DFT results

* O₈Ru₃W (space group Pmmm, orthorhombic), +1% biaxial strain in the (001) plane, other dimensions held: LDA density of states N(E) averaged over approximately EF ± 0.4 eV 0.715 states/eV per atom, strain energy Es 5.017 meV/atom, mean biaxial stress (tension positive) 7.344 GPa
* ordered Ta₀.₅Nb₀.₅N (space group Pm, monoclinic), -2% biaxial strain in the (001) plane: PBE density of states N(E) averaged over approximately EF ± 0.4 eV 0.098 states/eV per atom, strain energy Es 21.22 meV/atom, mean biaxial stress (tension positive) -15.98 GPa
* GeMg₂O₂Te₂ (space group Cm, monoclinic): r2SCAN density of states N(E) averaged over approximately EF ± 0.4 eV 0.089 states/eV per atom
* NiPd (space group Pmmn, orthorhombic), spins alternating (110) planes: LDA (remark: doubtful) density of states N(E) averaged over approximately EF ± 0.4 eV 1.862 states/eV per atom
* Co₃Nb₂Ta (space group P4/mmm, tetragonal), spins ferromagnetic: LDA density of states N(E) averaged over approximately EF ± 0.4 eV 1.625 states/eV per atom, maximum local spin moment 0.003 μB
* Al₅Cu (space group Pmmn, orthorhombic), at 1.5 GPa: r2SCAN density of states N(E) averaged over approximately EF ± 0.4 eV 0.365 states/eV per atom
* W3AlC2 (space group P63/mmc), +2.25% biaxial strain in the (0001) plane: PBE density of states N(E) averaged over approximately EF ± 0.4 eV 0.599 states/eV per atom
* YBCO (YBa2Cu3O7), -4.5% biaxial strain in the (010) plane: LDA density of states N(E) averaged over approximately EF ± 0.4 eV 0.364 states/eV per atom